Pb2NCl in R-3m by PET-MAD-S 1.6 (machine-learned potential) → elastic constant C44 24.70 GPa, Poisson's ratio (Hill average) 0.384, longitudinal speed of sound in a polycrystal 3.058 km/s, transverse speed of sound in a polycrystal 1.329 km/s, elastic Debye temperature 157.4 K
ordered Sc0.8Al0.2N in No. 71 by AM05 → calculated smallest direct gap 0.730 eV
Al8CuRuIr2 in No. 65 by SevenNet-0 (machine-learned potential) (remark: without LO-TO splitting) → top optical phonon 360 cm-1
AlEuGe in No. 187 by GGA-PBEsol → volume 22 Å³/atom
PtPdGe2 in Pmc21 by PET-OMAD-S (machine-learned potential) → volume 16 Å³/atom
AlPS4 in I222, +1.6% biaxial strain in the (001) plane by MACE-MPA-0+D3(BJ) (machine-learned potential) (remark: doubtful: it relaxed to a cell whose proportions differ from the given one's by over 8%; without LO-TO splitting) → top optical phonon 565 cm-1
rock-salt TiC in Fm-3m, at 4 GPa by DFT-LDA → calculated band gap 0.0 eV
Pb2ZrTiO6 (PZT 50/50) in No. 25 by GGA-PBE (remark: doubtful) → mean electron mass 1.15 m_e
InCu7O4 in C2/m by GGA-PBEsol (remark: doubtful: the gap is so narrow that the bands may be inverted) → hole mass (harmonic mean over directions) 1.355 m_e
Sn6Y3N11 in No. 100 by GGA-PBE → hole mass (harmonic mean over directions) 1.360 m_e
SiZr3O8 in No. 166 by DFT-LDA (remark: doubtful: it includes the strain energy of another functional's geometry) → energy of formation -3.6 eV/atom
Ga5InTe6 in No. 8 by PET-MAD-S 1.6+D3(BJ) (machine-learned potential) (remark: without LO-TO splitting) → top optical phonon 286 cm-1